crystal & space group & system & theory & ΔE$_f$ [eV/atom] & observed \\
\hline
TlLuTe$_2$ & No. 166 & - & r2SCAN+rVV10 & -1.16 & - \\
Na2BeO2 & Ibam & - & r2SCAN meta-GGA & -2.09 & - \\
K3Ag8F6 & P-3 & no spin & r2SCAN meta-GGA & -1.41 & - \\
copper zinc silicon selenide (Cu$_2$ZnSiSe$_4$) & No. 121 & - & HSE06+D3 & -0.51 & - \\
Ca$_3$Ga$_2$Sn$_2$ & No. 71 & - & r2SCAN meta-GGA & -0.68 & - \\
LiBaCl$_3$ & No. 20 & - & r2SCAN+rVV10 & -2.63 & - \\
KAuI3 & C2/m & - & r2SCAN+rVV10 & -0.72 & - \\
YWO4Cl & C2/m & - & r2SCAN meta-GGA & -2.84 & - \\
MoAl4 & C2 & - & r2SCAN meta-GGA & -0.27 & - \\
TaNbS4 & R3m & - & r2SCAN+rVV10 & -1.22 & - \\
Ag$_2$PdCl$_5$ & No. 2 & - & r2SCAN meta-GGA & -0.63 & - \\
ErNiAl4 & Cmcm & - & r2SCAN meta-GGA & -0.58 & - \\
LiAgFe$_2$O$_4$ & No. 164 & - & r2SCAN+U & -1.54 & - \\
CrBrCl & No. 31 & - & r2SCAN+rVV10 & -1.20 & - \\
Ag$_3$NiF$_6$ & No. 14 & - & r2SCAN+U & -1.56 & - \\
perovskite NdNiO$_3$ & No. 62 & - & r2SCAN meta-GGA & -2.45 & - \\
MgNi$_2$Co$_2$O$_5$ & No. 166 & - & r2SCAN+U & -1.59 & - \\
Hg3(AsO4)I & P21/m & - & HSE06+D3 & -0.66 & - \\
Sc$_5$In$_3$N & No. 140 & treated as non-magnetic & DFT (PBE) & -0.68 & - \\
PrFe$_2$Si$_2$ & No. 139 & - & DFT (PBE) & -0.60 & - \\
Nb$_2$Co$_3$Ga & No. 194 & treated as non-magnetic & r2SCAN meta-GGA & -0.14 & - \\
TlSrI3 & Cmcm & - & HSEsol & -1.40 & - \\
pentlandite nonacobalt octasulfide & - & - & r2SCAN meta-GGA & -0.43 & formation enthalpy -197 kcal/mol (298 K) \\
GePH2 & I41 & - & r2SCAN meta-GGA & 0.06 & - \\